HSE06 gives a vanadium-on-aluminum substitution in B3 aluminum arsenide a nearest-neighbour V–As distance, charge state 0 of 2.47 Å, a V dopant offset from the lattice site at q = 0 of 0.06 Å, a nearest-neighbour V–As distance, charge state -1 of 2.51 Å and a V dopant offset from the lattice site at q = -1 of 0.09 Å.